{"formula": "Fe4N3", "sg": "I4/mmm", "case": "no spin", "xc": "DFT (r2SCAN)", "D(E) averaged from about 0.4 eV below to about 0.4 eV above EF [states/eV per atom]": 1.482}
{"formula": "monoclinic Cr3Hf2Ta3C8", "sg": "P2/m", "case": "+1.5% uniaxial strain along [001]", "xc": "DFT-PBEsol", "remark": "doubtful", "D(E) averaged from about 0.4 eV below to about 0.4 eV above EF [states/eV per atom]": 0.499, "spin polarization ratio near the Fermi energy [%]": 32.07, "energy relative to the unstrained structure [meV/atom]": 3.148}
{"formula": "hexagonal In6IrTeSe", "sg": "P-62c", "xc": "DFT (r2SCAN)", "D(E) averaged from about 0.4 eV below to about 0.4 eV above EF [states/eV per atom]": 0.398}
{"formula": "cubic La3Pt3Bi4", "sg": "I-43d", "xc": "DFT-PBEsol", "D(E) averaged from about 0.4 eV below to about 0.4 eV above EF [states/eV per atom]": 0.791}
{"formula": "monoclinic LaY3Si4", "sg": "Pm", "case": "Amm2 order with 39% unlike pairs", "xc": "MS0", "D(E) averaged from about 0.4 eV below to about 0.4 eV above EF [states/eV per atom]": 0.559}
{"formula": "orthorhombic CoNiZnO4", "sg": "Imma", "case": "at 2.5 GPa", "xc": "DFT-PBEsol", "D(E) averaged from about 0.4 eV below to about 0.4 eV above EF [states/eV per atom]": 0.349, "spin polarization ratio near the Fermi energy [%]": 65.97, "largest local magnetic moment (spin contribution) [μ_B]": 0.791}
{"formula": "covellite CuS", "sg": "P63/mmc", "xc": "DFT-PBEsol", "D(E) averaged from about 0.4 eV below to about 0.4 eV above EF [states/eV per atom]": 0.318}
{"formula": "orthorhombic PdFe5B2", "sg": "Immm", "case": "spins ferromagnetic", "xc": "TASK", "D(E) averaged from about 0.4 eV below to about 0.4 eV above EF [states/eV per atom]": 0.526, "spin polarization ratio near the Fermi energy [%]": -43.11, "largest local magnetic moment (spin contribution) [μ_B]": 2.778}
{"formula": "orthorhombic Cd2SnSTeSe", "sg": "Cmcm", "xc": "DFT (LDA)", "D(E) averaged from about 0.4 eV below to about 0.4 eV above EF [states/eV per atom]": 0.232}
{"formula": "cubic IrO2", "sg": "Pa-3", "xc": "rSCAN", "D(E) averaged from about 0.4 eV below to about 0.4 eV above EF [states/eV per atom]": 0.620}
{"formula": "tetragonal La3Ni2S6", "sg": "I4/mmm", "case": "-2.4% biaxial strain in the (001) plane", "xc": "r2SCAN+rVV10+SOC", "D(E) averaged from about 0.4 eV below to about 0.4 eV above EF [states/eV per atom]": 0.436, "energy relative to the unstrained structure [meV/atom]": 15.18, "⟨σ∥⟩ (tension positive) [GPa]": -4.822}
{"formula": "orthorhombic Pb2CdSnTe4", "sg": "Cccm", "case": "-0.8% uniaxial strain along [100]", "xc": "mBEEF", "D(E) averaged from about 0.4 eV below to about 0.4 eV above EF [states/eV per atom]": 0.090}
{"formula": "monoclinic NbMo2Pt2Ge6", "sg": "Cm", "xc": "r2SCAN+SOC", "D(E) averaged from about 0.4 eV below to about 0.4 eV above EF [states/eV per atom]": 0.510}
{"formula": "MgCu7S5Se3", "sg": "P3m1", "case": "+0.5% biaxial strain in the (0001) plane", "xc": "SOGGA", "D(E) averaged from about 0.4 eV below to about 0.4 eV above EF [states/eV per atom]": 0.730, "energy relative to the unstrained structure [meV/atom]": 0.230, "⟨σ∥⟩ (tension positive) [GPa]": 0.444}
{"formula": "orthorhombic W2Au10Zn3Pd", "sg": "Amm2", "case": "-1% biaxial strain in the (001) plane", "xc": "DFT (r2SCAN)", "D(E) averaged from about 0.4 eV below to about 0.4 eV above EF [states/eV per atom]": 0.445, "energy relative to the unstrained structure [meV/atom]": 1.418, "⟨σ∥⟩ (tension positive) [GPa]": -1.372}
{"formula": "trigonal Ti2Pt3S3Se7", "sg": "P3m1", "case": "at 2 GPa", "xc": "OFR2", "D(E) averaged from about 0.4 eV below to about 0.4 eV above EF [states/eV per atom]": 0.278}
{"formula": "orthorhombic ScPd4ZnGa2", "sg": "Immm", "xc": "r2SCAN-L", "D(E) averaged from about 0.4 eV below to about 0.4 eV above EF [states/eV per atom]": 0.375}
{"formula": "ζ-Fe2N-type CV2", "case": "at 10 GPa", "xc": "DFT (r2SCAN)", "D(E) averaged from about 0.4 eV below to about 0.4 eV above EF [states/eV per atom]": 0.555}
{"formula": "Mn16PbGe", "sg": "C2/m", "xc": "DFT (r2SCAN)", "D(E) averaged from about 0.4 eV below to about 0.4 eV above EF [states/eV per atom]": 1.081}
{"formula": "In2Au4SbBi", "sg": "Fmmm", "xc": "rMS-RPBEl", "D(E) averaged from about 0.4 eV below to about 0.4 eV above EF [states/eV per atom]": 0.374}
{"formula": "tetragonal TiRh4Zn2Ge", "sg": "P4/mmm", "case": "P4/mmm order with 100% unlike pairs", "xc": "HISS", "D(E) averaged from about 0.4 eV below to about 0.4 eV above EF [states/eV per atom]": 0.211}
{"formula": "orthorhombic NTe", "sg": "Cmcm", "case": "started as Cmcm", "xc": "DFT (r2SCAN)", "D(E) averaged from about 0.4 eV below to about 0.4 eV above EF [states/eV per atom]": 0.213}
{"formula": "monoclinic Hf3CdHg2Ga6", "sg": "C2/m", "xc": "DFT (r2SCAN)", "D(E) averaged from about 0.4 eV below to about 0.4 eV above EF [states/eV per atom]": 0.307}
{"formula": "tetragonal HfVO4", "sg": "P4/nmm", "xc": "WC", "D(E) averaged from about 0.4 eV below to about 0.4 eV above EF [states/eV per atom]": 0.364, "spin polarization ratio near the Fermi energy [%]": 99.44, "largest local magnetic moment (spin contribution) [μ_B]": 1.094}
{"formula": "trigonal TaWZr2S8", "sg": "P3m1", "xc": "r2SCAN-L", "D(E) averaged from about 0.4 eV below to about 0.4 eV above EF [states/eV per atom]": 0.337}
{"formula": "tetragonal ZrAuIn", "sg": "P-42m", "xc": "DFT (r2SCAN)", "D(E) averaged from about 0.4 eV below to about 0.4 eV above EF [states/eV per atom]": 0.516, "E − E(F-43m ordering) [meV/atom]": 253.7}
{"formula": "tetragonal ordered Zr0.25Ti0.75V2N", "sg": "I4mm", "xc": "DFT (LDA)", "D(E) averaged from about 0.4 eV below to about 0.4 eV above EF [states/eV per atom]": 0.840}
{"formula": "SnSiCo6Ge4", "sg": "P6/mmm", "xc": "DFT (r2SCAN)", "remark": "doubtful", "D(E) averaged from about 0.4 eV below to about 0.4 eV above EF [states/eV per atom]": 0.432}
{"formula": "monoclinic ordered In0.625Ga0.375Bi", "sg": "C2/m", "xc": "OFR2", "D(E) averaged from about 0.4 eV below to about 0.4 eV above EF [states/eV per atom]": 0.612}
{"formula": "tetragonal TiFeCoSi", "sg": "P4_222", "xc": "DFT (r2SCAN)", "D(E) averaged from about 0.4 eV below to about 0.4 eV above EF [states/eV per atom]": 0.393, "spin polarization ratio near the Fermi energy [%]": 71.16, "largest local magnetic moment (spin contribution) [μ_B]": 0.791}
{"formula": "trigonal Sn7Si2C3", "sg": "P3m1", "case": "at 2 GPa", "xc": "DFT (r2SCAN)", "D(E) averaged from about 0.4 eV below to about 0.4 eV above EF [states/eV per atom]": 0.352}
{"formula": "orthorhombic Ru4NiCu3Al8", "sg": "Amm2", "case": "-0.5% biaxial strain in the (010) plane", "xc": "DFT (r2SCAN)", "D(E) averaged from about 0.4 eV below to about 0.4 eV above EF [states/eV per atom]": 0.322, "energy relative to the unstrained structure [meV/atom]": 0.660, "⟨σ∥⟩ (tension positive) [GPa]": -1.554}